{"compound": "HfNi12Zn3", "space_group": "P4/mmm, no. 123", "method": "DFT-r2SCAN", "plasma energy [eV]": 3.47, "rms electron group velocity at E_F [×10⁵ m/s]": 2.88, "ρλ [×10⁻¹⁶ Ω m²]": 14.3, "minimum plasma frequency [eV]": 2.41, "maximum plasma frequency [eV]": 3.89, "ρλ along the most favorable axis [×10⁻¹⁶ Ω m²]": 11.3}
{"compound": "AuCaGe2", "space_group": "Cmcm, no. 63", "method": "DFT-r2SCAN", "plasma energy [eV]": 4.34, "rms electron group velocity at E_F [×10⁵ m/s]": 7.45, "ρλ [×10⁻¹⁶ Ω m²]": 20.7, "minimum plasma frequency [eV]": 2.01, "maximum plasma frequency [eV]": 5.77, "ρλ along the most favorable axis [×10⁻¹⁶ Ω m²]": 11.9}
{"compound": "MoPd8Pt2", "space_group": "P-1", "method": "DFT-r2SCAN", "plasma energy [eV]": 3.17, "rms electron group velocity at E_F [×10⁵ m/s]": 2.64, "ρλ [×10⁻¹⁶ Ω m²]": 14.7, "minimum plasma frequency [eV]": 2.93, "maximum plasma frequency [eV]": 3.31, "ρλ along the most favorable axis [×10⁻¹⁶ Ω m²]": 13.8}
{"compound": "Cd2HfIn", "space_group": "P4/mmm, no. 123", "method": "DFT-r2SCAN", "plasma energy [eV]": 4.73, "rms electron group velocity at E_F [×10⁵ m/s]": 7.54, "ρλ [×10⁻¹⁶ Ω m²]": 17.7, "minimum plasma frequency [eV]": 4.36, "maximum plasma frequency [eV]": 4.91, "ρλ along the most favorable axis [×10⁻¹⁶ Ω m²]": 16.5}
{"compound": "Al3ScTi2", "space_group": "Imma, no. 74", "method": "DFT-r2SCAN", "plasma energy [eV]": 3.07, "rms electron group velocity at E_F [×10⁵ m/s]": 3.33, "ρλ [×10⁻¹⁶ Ω m²]": 19.4, "minimum plasma frequency [eV]": 2.50, "maximum plasma frequency [eV]": 3.64, "ρλ along the most favorable axis [×10⁻¹⁶ Ω m²]": 13.8}
{"compound": "CSc2Sn2Y2", "space_group": "I4/mmm, no. 139", "method": "DFT-r2SCAN", "plasma energy [eV]": 0.83, "rms electron group velocity at E_F [×10⁵ m/s]": 4.18, "ρλ [×10⁻¹⁶ Ω m²]": 327, "minimum plasma frequency [eV]": 0.67, "maximum plasma frequency [eV]": 1.07, "ρλ along the most favorable axis [×10⁻¹⁶ Ω m²]": 215}
{"compound": "GaSc5", "space_group": "Cm, no. 8", "method": "DFT-r2SCAN", "plasma energy [eV]": 1.96, "rms electron group velocity at E_F [×10⁵ m/s]": 2.44, "ρλ [×10⁻¹⁶ Ω m²]": 34.9, "minimum plasma frequency [eV]": 0.54, "maximum plasma frequency [eV]": 3.28, "ρλ along the most favorable axis [×10⁻¹⁶ Ω m²]": 13.0}
{"compound": "Fe3GeSc2", "space_group": "P6_3/mmc, no. 194", "method": "DFT-r2SCAN", "plasma energy [eV]": 0.92, "rms electron group velocity at E_F [×10⁵ m/s]": 1.81, "ρλ [×10⁻¹⁶ Ω m²]": 109, "minimum plasma frequency [eV]": 0.87, "maximum plasma frequency [eV]": 1.03, "ρλ along the most favorable axis [×10⁻¹⁶ Ω m²]": 86.0}
{"compound": "AgLa2Zn5", "space_group": "Cmcm, no. 63", "method": "DFT-r2SCAN", "plasma energy [eV]": 3.08, "rms electron group velocity at E_F [×10⁵ m/s]": 3.30, "ρλ [×10⁻¹⁶ Ω m²]": 18.4, "minimum plasma frequency [eV]": 2.13, "maximum plasma frequency [eV]": 3.71, "ρλ along the most favorable axis [×10⁻¹⁶ Ω m²]": 12.9}
{"compound": "MgScZn4", "space_group": "F-43m, no. 216", "method": "DFT-r2SCAN", "plasma energy [eV]": 5.38, "rms electron group velocity at E_F [×10⁵ m/s]": 7.24, "ρλ [×10⁻¹⁶ Ω m²]": 12.8}
{"compound": "Ba2Ca3Si4", "space_group": "C2/m, no. 12", "method": "DFT-r2SCAN", "plasma energy [eV]": 1.22, "rms electron group velocity at E_F [×10⁵ m/s]": 2.39, "ρλ [×10⁻¹⁶ Ω m²]": 83.3, "minimum plasma frequency [eV]": 0.64, "maximum plasma frequency [eV]": 1.80, "ρλ along the most favorable axis [×10⁻¹⁶ Ω m²]": 39.1}
{"compound": "CoMnTaTi", "space_group": "F-43m, no. 216", "method": "DFT-r2SCAN", "plasma energy [eV]": 3.72, "rms electron group velocity at E_F [×10⁵ m/s]": 3.76, "ρλ [×10⁻¹⁶ Ω m²]": 14.0, "spin polarization of the current [%]": 42}
{"compound": "Al4IrPd3", "space_group": "R3, no. 146", "method": "DFT-r2SCAN", "plasma energy [eV]": 4.18, "rms electron group velocity at E_F [×10⁵ m/s]": 4.94, "ρλ [×10⁻¹⁶ Ω m²]": 14.6, "minimum plasma frequency [eV]": 3.75, "maximum plasma frequency [eV]": 4.93, "ρλ along the most favorable axis [×10⁻¹⁶ Ω m²]": 11.1}
{"compound": "Mg2SiSrZn", "space_group": "I4mm, no. 107", "method": "DFT-r2SCAN", "plasma energy [eV]": 4.14, "rms electron group velocity at E_F [×10⁵ m/s]": 7.02, "ρλ [×10⁻¹⁶ Ω m²]": 21.0, "minimum plasma frequency [eV]": 3.68, "maximum plasma frequency [eV]": 4.35, "ρλ along the most favorable axis [×10⁻¹⁶ Ω m²]": 19.6}
{"compound": "Ni3Sr", "space_group": "R-3m, no. 166", "method": "DFT-r2SCAN", "plasma energy [eV]": 3.97, "rms electron group velocity at E_F [×10⁵ m/s]": 3.54, "ρλ [×10⁻¹⁶ Ω m²]": 13.9, "minimum plasma frequency [eV]": 1.90, "maximum plasma frequency [eV]": 4.68, "ρλ along the most favorable axis [×10⁻¹⁶ Ω m²]": 9.91}
{"compound": "Hf2Rh3Zn", "space_group": "P-3m1, no. 164", "method": "DFT-r2SCAN", "plasma energy [eV]": 3.73, "rms electron group velocity at E_F [×10⁵ m/s]": 3.55, "ρλ [×10⁻¹⁶ Ω m²]": 13.7, "minimum plasma frequency [eV]": 3.71, "maximum plasma frequency [eV]": 3.74, "ρλ along the most favorable axis [×10⁻¹⁶ Ω m²]": 13.7}
{"compound": "CaIn2Sn6", "space_group": "C2/m, no. 12", "method": "DFT-r2SCAN", "plasma energy [eV]": 5.70, "rms electron group velocity at E_F [×10⁵ m/s]": 8.96, "ρλ [×10⁻¹⁶ Ω m²]": 14.4, "minimum plasma frequency [eV]": 4.74, "maximum plasma frequency [eV]": 6.34, "ρλ along the most favorable axis [×10⁻¹⁶ Ω m²]": 11.7}
{"compound": "Mg4Ni2Y", "space_group": "P4_2/mnm, no. 136", "method": "DFT-r2SCAN", "plasma energy [eV]": 4.20, "rms electron group velocity at E_F [×10⁵ m/s]": 4.75, "ρλ [×10⁻¹⁶ Ω m²]": 14.4, "minimum plasma frequency [eV]": 3.74, "maximum plasma frequency [eV]": 4.99, "ρλ along the most favorable axis [×10⁻¹⁶ Ω m²]": 10.5}
{"compound": "Al2Ni7Y3", "space_group": "R-3m, no. 166", "method": "DFT-r2SCAN", "plasma energy [eV]": 3.52, "rms electron group velocity at E_F [×10⁵ m/s]": 3.23, "ρλ [×10⁻¹⁶ Ω m²]": 13.7, "minimum plasma frequency [eV]": 2.73, "maximum plasma frequency [eV]": 4.71, "ρλ along the most favorable axis [×10⁻¹⁶ Ω m²]": 8.26}
{"compound": "SrCaCuGeSi2", "space_group": "Fmmm", "method": "DFT-r2SCAN", "plasma energy [eV]": 1.90, "rms electron group velocity at E_F [×10⁵ m/s]": 4.78, "ρλ [×10⁻¹⁶ Ω m²]": 66.5, "minimum plasma frequency [eV]": 1.46, "maximum plasma frequency [eV]": 2.43, "ρλ along the most favorable axis [×10⁻¹⁶ Ω m²]": 42.2}
{"compound": "AgIrMgZn", "space_group": "F-43m, no. 216", "method": "DFT-r2SCAN", "plasma energy [eV]": 6.70, "rms electron group velocity at E_F [×10⁵ m/s]": 8.95, "ρλ [×10⁻¹⁶ Ω m²]": 10.3}
{"compound": "LaRuZn2", "space_group": "P2_1/m, no. 11", "method": "DFT-r2SCAN", "plasma energy [eV]": 3.28, "rms electron group velocity at E_F [×10⁵ m/s]": 3.51, "ρλ [×10⁻¹⁶ Ω m²]": 17.6, "minimum plasma frequency [eV]": 2.88, "maximum plasma frequency [eV]": 3.65, "ρλ along the most favorable axis [×10⁻¹⁶ Ω m²]": 15.1}
{"compound": "titanium mononitride", "space_group": "P6_3/mmc, no. 194", "method": "DFT-r2SCAN", "plasma energy [eV]": 5.59, "rms electron group velocity at E_F [×10⁵ m/s]": 5.26, "ρλ [×10⁻¹⁶ Ω m²]": 8.62, "minimum plasma frequency [eV]": 5.22, "maximum plasma frequency [eV]": 6.25, "ρλ along the most favorable axis [×10⁻¹⁶ Ω m²]": 7.13, "experimental value": "TiN (Fm-3m): plasma energy = 7 eV"}
{"compound": "ZrTaAs", "space_group": "Pnma", "method": "DFT-r2SCAN", "plasma energy [eV]": 3.01, "rms electron group velocity at E_F [×10⁵ m/s]": 3.73, "ρλ [×10⁻¹⁶ Ω m²]": 22.1, "minimum plasma frequency [eV]": 2.69, "maximum plasma frequency [eV]": 3.21, "ρλ along the most favorable axis [×10⁻¹⁶ Ω m²]": 19.0}
{"compound": "Ba2BiPd3Sn4", "space_group": "P-4m2, no. 115", "method": "DFT-r2SCAN", "plasma energy [eV]": 3.55, "rms electron group velocity at E_F [×10⁵ m/s]": 5.20, "ρλ [×10⁻¹⁶ Ω m²]": 22.3, "minimum plasma frequency [eV]": 2.34, "maximum plasma frequency [eV]": 4.02, "ρλ along the most favorable axis [×10⁻¹⁶ Ω m²]": 18.2}
{"compound": "Zr6SnBi2", "space_group": "P-62m", "method": "DFT-r2SCAN", "plasma energy [eV]": 1.62, "rms electron group velocity at E_F [×10⁵ m/s]": 3.08, "ρλ [×10⁻¹⁶ Ω m²]": 59.8, "minimum plasma frequency [eV]": 1.60, "maximum plasma frequency [eV]": 1.66, "ρλ along the most favorable axis [×10⁻¹⁶ Ω m²]": 55.9}
{"compound": "La9O5Sb5", "space_group": "P4/n, no. 85", "method": "r²SCAN+rVV10", "plasma energy [eV]": 2.01, "rms electron group velocity at E_F [×10⁵ m/s]": 3.55, "ρλ [×10⁻¹⁶ Ω m²]": 46.6, "minimum plasma frequency [eV]": 1.20, "maximum plasma frequency [eV]": 2.31, "ρλ along the most favorable axis [×10⁻¹⁶ Ω m²]": 36.7}
{"compound": "Li2Sn5", "space_group": "P4/mbm, no. 127", "method": "DFT-r2SCAN", "plasma energy [eV]": 7.55, "rms electron group velocity at E_F [×10⁵ m/s]": 11.7, "ρλ [×10⁻¹⁶ Ω m²]": 10.7, "minimum plasma frequency [eV]": 7.46, "maximum plasma frequency [eV]": 7.74, "ρλ along the most favorable axis [×10⁻¹⁶ Ω m²]": 10.1}
{"compound": "RhPtIn4", "space_group": "P4/mmm", "method": "DFT-r2SCAN", "plasma energy [eV]": 6.96, "rms electron group velocity at E_F [×10⁵ m/s]": 9.61, "ρλ [×10⁻¹⁶ Ω m²]": 10.1, "minimum plasma frequency [eV]": 6.74, "maximum plasma frequency [eV]": 7.07, "ρλ along the most favorable axis [×10⁻¹⁶ Ω m²]": 9.78}
{"compound": "Ba5In2Sn5", "space_group": "C2/m, no. 12", "method": "DFT-r2SCAN", "plasma energy [eV]": 1.43, "rms electron group velocity at E_F [×10⁵ m/s]": 4.02, "ρλ [×10⁻¹⁶ Ω m²]": 105, "minimum plasma frequency [eV]": 1.09, "maximum plasma frequency [eV]": 1.74, "ρλ along the most favorable axis [×10⁻¹⁶ Ω m²]": 79.2}
{"compound": "AsSU", "space_group": "P4/nmm, no. 129", "method": "DFT-r2SCAN", "plasma energy [eV]": 4.12, "rms electron group velocity at E_F [×10⁵ m/s]": 5.00, "ρλ [×10⁻¹⁶ Ω m²]": 25.7, "minimum plasma frequency [eV]": 0.76, "maximum plasma frequency [eV]": 5.02, "ρλ along the most favorable axis [×10⁻¹⁶ Ω m²]": 17.8}
{"compound": "ordered Ba2.5Sr0.5Ag", "space_group": "Immm, no. 71", "method": "DFT-r2SCAN", "plasma energy [eV]": 2.18, "rms electron group velocity at E_F [×10⁵ m/s]": 3.28, "ρλ [×10⁻¹⁶ Ω m²]": 36.6, "minimum plasma frequency [eV]": 1.76, "maximum plasma frequency [eV]": 2.39, "ρλ along the most favorable axis [×10⁻¹⁶ Ω m²]": 30.8}